First-principles data

crystal & symmetry & method & remark & formation energy per atom [eV per atom] \\
\hline
Cd2ZnSe3 & Cc & MS2 & doubtful: it includes the strain energy of another functional's geometry & -0.6 \\
Zn3Te2Cl2 & I213 & r2SCAN & - & -0.8 \\
AuPdSn₄ & P4/mmm & mBEEF & - & -0.3 \\
GaY₂Zn & P4/mmm & PBEsol+SOC & doubtful: it includes the strain energy of another functional's geometry & -0.5 \\
LuAuSSe & R-3m & PBEsol & - & -1.0 \\
BaMoO₆P & P312 & rMS-RPBEl & not the ground state & -2.1 \\
AsCdInS & R3m & PBEsol & - & -0.4 \\
infinite-layer CaFeO₂ & P4/mmm & r2SCAN+rVV10 & - & -2.3 \\
HfMo₂Si₆ & C222 & r2SCAN & - & -0.4 \\
Nb3Rh & Fm-3m & PBEsol & - & -0.2 \\
CN₅Ta₅V & P3m1 & PBEsol & - & -1.1 \\
RbCdIrBr6 & P312 & MACE-MPA-0+D3(BJ) (machine-learned potential) & - & -1.0 \\